Calculated properties

## amorphous indium zinc oxide with an atomic In:Zn ratio of 2:1, In atom (with a share of the trapped electrons; neighbours O at 2.14, 2.16 and 2.16 Å; H at 2.01 Å; nearest metal Zn at 2.76 Å; 1.71 Å from the defect) at an O vacancy holding one H (charge -1; as H on metal; the missing O was bonded to 4 In; nearest metals In at 1.7 Å, In at 2.4 Å, In at 2.5 Å, In at 2.5 Å and Zn at 2.8 Å)
HSE06 ΔSCF on r2SCAN geometries results
remark: not checked against measurements; a learned potential made the glass; it may ionize in a larger cell; metals trap two of the electrons, and in HSE06 such forms are almost never as stable as charge +1; includes a lasting rearrangement of the glass; without the cell's charged background, about 0.2 eV higher per unit of positive charge
E_B(In 3d) − ⟨E_B(In 3d, defect-free film)⟩: -0.43 eV

## amorphous InGaZnO4 with 6.9 OH/nm², band of the skeletal bend at Al bonded to C and three O (mixed with the Ga-O stretch of O bonded to Al, Ga and Zn; the higher in wavenumber of 2 such; one mode per cell) at the reacting site before the step O-AlMe(OiPr)* + H2O → O-Al(OH)(OiPr)* + CH4 (earlier: AlMe2(OiPr) monomer binds at O-H and loses Me as CH4), 1.2 nm² surface cell
PBEsol results
remark: not checked against measurements; one small patch, and a learned potential made the glass; less sure, as it couples to atoms that were held; rough, from few k-points
sum of the two in-plane components of the infrared intensity per cell: 43 km/mol

## thermal atomic layer deposition of Mo on Mo(111) using Mo((CH3)3CN)2(N(CH3)2)2 followed by H2O, doses: 10 Pa for 2 s then 100 Pa for 10 s, with 5 s purges
a mean-field microkinetic model on r2SCAN+rVV10//rev-vdW-DF2 (worse than guessing on published processes) results
remark: this model missed its lab check; the model has no sink for the precursor's carbon, so any that stays limits growth; saturation is unsure, as dense layers rebuild the surface
minimum temperature of the ALD window, scanned from 50 to 400 °C: 400 °C

## uncovered (111) face of iridium, band of the C-H stretch of CH3 bonded to N (the lower in wavenumber of 2 such; 3 modes per cell) at the reacting site after the step Ti(NMe2)4 → Ti(NMe2)3* + NMe2*, 1.0 nm² surface cell
rev-vdW-DF2 results
remark: such values missed their lab check in r2SCAN+rVV10; the product may have lower forms
intensity-weighted average harmonic wavenumber: 2810 cm^-1

## N substituting for O near the SiO2/Al0.25Ga0.75N interfaces on both polar faces, 2.5 Å inside the a-SiO2 layer, measured from interface 2 with the N-face (000-1) of Al0.25Ga0.75N, site bonded to 2 Si atoms
HSE06 results
remark: one site in one model
total spin magnetisation in charge state -1: 0.00 μB
distance from the N atom to its nearest bonded neighbor, Si, in the -1 charge state: 1.699 Å
IAO partial charge on N (charge state -1): -1.10 e

## rutile titanium(IV) oxide (P42/mnm, tetragonal), Al(Ti)–H(i) complex, charge -1, spin 1/2, about C1 symmetry, nucleus: O with 3 Ti at 1.87 to 2.03 Å, 2.03 Å from the atom with the most spin, the lower in isotropic coupling's size of 2 such
HSE06 results
isotropic hyperfine interaction with the oxygen-17 nucleus: 5.77 MHz
¹⁷O dipolar hyperfine coupling T (A∥ = a_iso + 2T): -2.68 MHz
site spin magnetisation (Voronoi-cell integration): 0.015 electrons
s-projected spin magnetization within the atom's PAW sphere: -0.001 electrons
PAW-sphere p spin population of the atom: -0.007 electrons

## S-doped Mo(110)/bilayer graphene coincidence interface, most stable interstitial site, one solute atom per 1.12 nm², matched at 16:22 surface cells, rotated by 6.2°, graphene strained by -0.1% and -2.6%
r2SCAN+rVV10 results
remark: not checked against measurements; an idealized interface, with no sites tried inside the graphene
dopant or impurity segregation energy, bulk Mo substitutional site as zero (negative if trapped): -1.09 eV

## W(CH3)6* → W(CH2)(CH3)5* + H* on W-precovered, Si-terminated tetragonal WSi2(112) (18.5 W/nm²), supercell area of 1.24 nm²
RPBE//rev-vdW-DF2 results
remark: the layer is metastable; only an estimate, as no saddle converged; further bonds break past the saddle
transition-state energy relative to the gas-phase reactant: -2.38 eV

## tetragonal (P42/nmc) ZrO2:Sc with Sc at a cation-site fraction of 12.5% and compensating V_O at an O-site fraction of 3.12%, coherent with the (111) plane of the polar phase at 0% biaxial strain, in its own most stable orientation, one SQS supercell (Zr28Sc4O62)
HSE06 on r2SCAN+rVV10 geometries results
remark: the same calculation in r2SCAN+rVV10 missed its lab check; the polar phase is strongly distorted
film energy relative to the polar orthorhombic phase (Pca2_1) film: -2.2 meV per formula unit

## hydroxylated m-HfO2(001) surface at a bridging OH coverage of 7.6 nm⁻², band of the antisymmetric Si-C stretch of CH3 bonded to Si (mixed with the rock of CH3 bonded to Si; 2 modes per cell) at the reacting site after the step O-H* + SiMe3(NMe2) → O-SiMe3* + HNMe2, 1.1 nm² surface cell
PBEsol results
remark: not checked against measurements; the product may have lower forms
I_IR per cell (E ⊥ surface): 0.1 km/mol

## amorphous Ga-Zn oxide (Ga:Zn = 1:5), O atom (bonded to 1 Ga and 3 Zn; 2.80 Å from the defect) at an O vacancy holding one H (charge -1; as H on metal; the missing O was bonded to 2 Ga and 1 Zn; nearest metals Ga at 1.6 Å, Zn at 2.0 Å, Ga at 2.9 Å, Zn at 3.0 Å and Zn at 3.3 Å)
HSE06 on r2SCAN geometries results
remark: such values missed their lab check; a learned potential made the glass; metals trap two of the electrons, and in HSE06 such forms are almost never as stable as charge +1; the sign means little, as η is near 1
¹⁷O quadrupole coupling constant (C_Q): -2.54 MHz

## HfZrO4 (Pc), F on O's site next to Sr on Hf's site, polar orthorhombic phase, Hf and Zr in alternate (001) planes, charge 0, spin 1/2, on the O site with 2 Hf and 1 Zr at a mean 2.11 Å, about C1 symmetry, nucleus: Hf with 7 O at 2.01 to 2.25 Å, 2.19 Å from the atom with the most spin
HSE06 results
remark: this charge is never the stable one; the defect's images may have set the spin's place; the isotropic part lacks core polarization
¹⁷⁷Hf HFC principal value A_ii (lowest in magnitude): -22.7 MHz
¹⁷⁷Hf principal hyperfine coupling constant (middle by magnitude): -24.1 MHz
¹⁷⁷Hf HFC principal value A_ii (greatest in magnitude): -25.7 MHz